Calculated properties

[r2SCAN] Si on Hf's site near the interface of amorphous HfO2 on amorphous InGaZn4O7, 1.0 Å into the amorphous HfO2 from interface 1, at a site bonded to 7 O, Fermi level at the VBM of amorphous InGaZn4O7, against Si and hcp Hf (remark: one site in one model; includes a wider rearrangement of the stack; not checked against measurements): E_form(q = 0) = 2.52 eV
[r2SCAN] amorphous In-Ga-Zn oxide (In:Ga:Zn = 2:1:2), In atom (neighbours O at 2.11, 2.15, 2.23, 2.23, 2.29 and 2.36 Å; nearest metal Ga at 3.15 Å; 3.82 Å from the defect) at an O vacancy (charge +2; the missing O was bonded to 1 In, 1 Ga and 1 Zn; nearest metals Ga at 1.9 Å, Zn at 2.0 Å, In at 2.6 Å, Ga at 3.3 Å and Ga at 3.3 Å) (remark: not checked against measurements; a learned potential made the glass; includes a lasting rearrangement of the glass; without the cell's charged background, about 0.2 eV higher per unit of positive charge; with the core hole its sign may differ): In 1s binding energy shift in the initial-state approximation, relative to the In mean in the pristine film = 0.38 eV, initial-state In 1s core-level shift (CLS) from the same atom's binding energy in the pristine structure = 0.44 eV
[DD-PBE0 on HSE06 geometries] baddeleyite (ZrO₂), Al_Zr–Ga_Zr, charge -1, spin 1/2, about C1 symmetry, nucleus: Al with 6 O at 1.88 to 2.04 Å, part of the defect, 1.94 Å from the atom with the most spin (remark: this charge is never the stable one; the isotropic part lacks core polarization): a_iso(²⁷Al) = -23.1 MHz, b(²⁷Al) = (A∥ − A_iso)/2 = 1.06 MHz
[r2SCAN] Mo impurity at the hcp Ru (112̄1)[11̄00] symmetric tilt GB, GB solute coverage = 1.19 atoms nm⁻² (remark: this method missed its lab check): most negative segregation energy among the sites, from the most stable site in bulk Ru (negative = attractive) = -0.19 eV
[HSE06 (relaxed in HSE06) + transition-state theory with r²SCAN prefactors] interstitial H in amorphous In-W-Zn oxide (In:W:Zn = 3:1:2), 155-atom sample no. 5 (remark: a learned potential made the glass; the activation energy is too high, to judge by measurements on In-Ga-Zn oxides): log₁₀ D_eff (cm² s⁻¹) at 100 °C, accounting for trapping in charge state -1, with the Fermi level at the conduction-band minimum = -29.8, log₁₀ D_eff (cm² s⁻¹) at 200 °C, accounting for trapping in charge state -1, with the Fermi level at the conduction-band minimum = -23.8, log₁₀ D_eff (cm² s⁻¹) at 300 °C, accounting for trapping in charge state -1, with the Fermi level at the conduction-band minimum = -19.9, log₁₀ D_eff (cm² s⁻¹) at 400 °C, accounting for trapping in charge state -1, with the Fermi level at the conduction-band minimum = -17.2
[rev-vdW-DF2] inward diffusion of H at the Rh(100) surface, the most weakly bound atom of an adsorbed layer of 15.5 H atoms/nm² (9 per cell), with the others left on the surface, from its most stable site up to 2.15 Å deep to that 2.15 to 4.3 Å deep (remark: not checked against measurements): overall activation energy (no ZPE) = 0.38 eV, ΔZPE‡ = 0.08 eV, pre-exponential factor at 300 °C = 6e+12 s⁻¹
[r²SCAN+rVV10] pristine aluminum (111) substrate, surface Al atom (bonded to 9 Al, and to C of the adsorbate; 0.1 Å above the adsorbate-free surface's top heavy atom; one of 2 alike) beside the adsorbed product of the step W(CO)5* → W(CO)4* + CO* (earlier: W(CO)6 dissociates at its bond to CO), surface concentration Γ = 0.91 nm⁻² (remark: the product may have lower forms): d_min(Al–Al) = 2.78 Å, Al-Al bond length (max) = 2.92 Å, Al–C bond length to the adsorbate = 2.01 Å
[ωB97M(2) with measured sublimation enthalpies and rev-vdW-DF2's formation energy of the solid] reaction 31 NiCp(NO)(g) + 31 SiHCl3(g) + 105 H2(g) → Ni31Si12(s) + 31 CpH(g) + 19 SiCl2(g) + 55 HCl(g) + 31 NH3(g) + 31 H2O(g) (remark: the same calculation in ωB97M-V missed its lab check): ΔHr at 298 K = -32.44 eV
[HSE06 + transition-state theory with a kT/h prefactor] dangling bond of O3≡Si• type near the SiO₂/Si₀.₅Ge₀.₅(001) interface (Si₀.₅Ge₀.₅ strained to Si), 3.6 Å into the amorphous SiO2 from interface 2, total charge 0, reaction: Si-H + H2O → Si-OH + H2 (remark: one path at one site in one model; an end point may not be fully relaxed; the products have a lower arrangement; not checked against measurements): base-10 logarithm of the reverse rate constant (s⁻¹) including zero-point energy at 125 °C = -11.7, base-10 logarithm of the reverse rate constant (s⁻¹) including zero-point energy at 400 °C = -1.4
[r2SCAN] sapphire (Al₂O₃), Alᵢ center, total magnetization (μB): 1 for q = 0, 0 for q = -1, metastable minimum for q = -1: ΔQ (0/-1) = 2.31 amu^½ Å, maximum atomic displacement between charge states 0 and -1 = 0.27 Å
[LAK on r²SCAN geometries] amorphous In-Ga-Zn-O (In:Ga:Zn = 2:1:3), O atom (bonded to 3 In and 1 Ga; 3.14 Å from the defect) at an O vacancy (charge 0; the missing O was bonded to 1 Ga and 3 Zn; nearest metals Ga at 1.6 Å, Zn at 1.7 Å, Zn at 1.9 Å, Zn at 2.4 Å and Zn at 3.4 Å) (remark: such values missed their lab check; a learned potential made the glass): electric quadrupole coupling constant C_Q of the O-17 nucleus = 2.28 MHz
[RPBE on r²SCAN geometries] TaN [P6̄2m], Pt dissolved, Δμi ≤ 0 and vacancy E_f ≥ 0 as the only bounds on the rich limits, no limits from other compounds (remark: the same calculation in r2SCAN missed its lab check; may not be converged with the cell's size; this route is in doubt): activation energy for Ta-vacancy-mediated diffusion at equilibrium under Ta-rich conditions, referenced to the most stable site = 5.53 eV, activation energy for Ta-vacancy-mediated diffusion at equilibrium under N-rich conditions, referenced to the most stable site = 3.56 eV
[PBEsol] hydroxylated (101) face of α-cristobalite SiO₂ with 4.9 OH nm⁻² present as single silanols, band of the O-H stretch of hydrogen-bonded OH bonded to Hf and Si (one mode per cell) at the reacting site before the step O-HfCl3* + H2Se → O-HfCl2(SeH)* + HCl (earlier: HfCl4 binds at O-H and loses Cl as HCl), computational cell 1.6 nm² in area (remark: not checked against measurements; rough, from few k-points): IR intensity per cell summed over both in-plane directions = 920 km/mol
[PBEsol] monoclinic ZrO₂ (P21/c) alloyed with La and W at 12.5% and 6.25% of the metal sites, respectively, 0 GPa, Zr₂₆La₄W₂O₆₄ quasirandom supercell, single configuration (remark: not checked against measurements; the monoclinic phase is strongly distorted): average high-frequency dielectric constant ε∞ = 5.32
[r2SCAN] bare p(2×2) buckled-dimer (100) surface of silicon modified by adding 10.2 bromine atoms per square nanometer, recoil ejection of Br from the surface, outward normal impulse on an outermost bromine atom bound to 1 surface silicon atom, 1.18 nm² simulation cell at 0 K (remark: Bader's method divides the host's own bonds unreliably): average QTAIM charge of the Si atoms directly bonded to it before the impulse = 1.81 e
[HSE06 on r²SCAN geometries] amorphous In-Zn oxide (In:Zn = 1:2), O atom (bonded to 4 In at 2.16 to 2.21 Å), defect-free, quenched sample 3 (remark: such values missed their lab check; a learned potential made the glass; the sign means little, as η is near 1): electric quadrupole coupling constant C_Q of the O-17 nucleus = -1.18 MHz
[optB88-vdW//rev-vdW-DF2] MoBr₄ on Si-terminated Mo₃Si(110) with 7.4 Cl atoms per nm² preadsorbed, slab area 1.35 × 10⁻¹⁴ cm² per cell (remark: the same calculation in rev-vdW-DF2 missed its lab check on clean surfaces; the layer rearranges into a higher form than its reference, and a lower one may exist): adsorption energy ΔE_ads (exothermic negative) = -1.03 eV
[transition-state theory on r²SCAN+rVV10] Zn/Ir(100), single adatom at a close-packed step (remark: this method missed its lab check on barriers): terrace site-to-site jump frequency per path at 25 °C = 0.69 s⁻¹, terrace site-to-site jump frequency per path at 100 °C = 260 s⁻¹, terrace site-to-site jump frequency per path at 250 °C = 220000 s⁻¹, terrace site-to-site jump frequency per path at 400 °C = 9.3e+06 s⁻¹
[HSE06+D3(BJ)//r²SCAN+rVV10] W_n (n = 4) on bare rutile-phase TiO₂(110), unreacted with the surface (remark: the same calculation in r2SCAN+rVV10 missed its lab check; the program warned about an electronic state; depends on the slab's thickness): E(heaped or upright) − E(flat-lying) = 0.30 eV
[r²SCAN molecular dynamics] GaN [P63mc], recoiling N atom, wurtzite structure, bonded to 4 Ga, 192-atom cell at 0 K, kicked about 3° off the line of one of its bonds, away from that neighbour, 68° from pointing at a bonded neighbour, 107° from the c axis, on a line that passes 1.4 Å from the N atom 4.3 Å ahead: peak kinetic energy of the most energetic secondary recoil for a primary recoil of 11.9 eV = 0.9 eV, peak kinetic energy of the most energetic secondary recoil for a primary recoil of 14.3 eV = 1.5 eV, peak kinetic energy of the most energetic secondary recoil for a primary recoil of 15.7 eV = 3.6 eV, peak kinetic energy of the most energetic secondary recoil for a primary recoil of 17.2 eV = 1.2 eV
[r²SCAN ΔSCF on r²SCAN+rVV10 geometries] bare W(110), Cl atom (in Cl3Si; bonded to Si, and to W of the surface; one of 2 alike) of the adsorbed product of the step SiCl4 → SiCl3* + Cl*, coverage 0.88 per nm² (remark: its lab check passed, but had no case like this; the product may have lower forms): Cl 2p3/2 core-level binding energy relative to EF (calibrated against one experimental peak) = 199.28 eV
[r2SCAN] Os [P6₃/mmc], under uniaxial tension along [21̄1̄0], all other stress components relaxed: volumetric strain at a tensile strain of 1% = 0.6 %, volumetric strain at a tensile strain of 2.5% = 1.4 %, volumetric strain at a tensile strain of 5% = 2.7 %, volumetric strain at a tensile strain of 7.5% = 3.9 %, volumetric strain at a tensile strain of 10% = 5.0 %, volumetric strain at a tensile strain of 12.5% = 5.8 %
[rev-vdW-DF2//r²SCAN+rVV10] clean strained-Si (001) surface (2×1, −3.0% in-plane strain), reaction Bi (adatom) + Si (top layer) → Bi (top layer) + Si (adatom) (incorporation of an adatom), slab model with a 2.22 nm² lateral cell (remark: not checked against measurements): energy of incorporation, negative when favorable = -0.18 eV
[RPBE] Fe_4 cluster adsorbed on Co(0001), unreacted with the surface (remark: the same calculation in r2SCAN+rVV10 missed its lab check): E(heaped or upright) − E(flat-lying) = 1.12 eV